Formula, System, Functional, Remark, "Binding energy of the Cu 2p3/2 photoemission line (zero at the Fermi level, calibrated using one measured line) [eV]", Cu 2p3/2 binding energy shift relative to the substrate peak [eV]
adsorbate-free Cu(111), "surface Cu atom (bonded to H and 9 Cu, and to C of the adsorbate; 0.4 Å above the adsorbate-free surface's top heavy atom) beside the adsorbed product of the step C5H5* → C5H4* + H* (earlier: Cp is adsorbed alone), adsorbed at an areal density of 1.14/nm²", PBEsol ΔSCF on r2SCAN+rVV10 geometries, "its lab check passed, but had no case like this; the product may have lower forms", 932.63, -0.18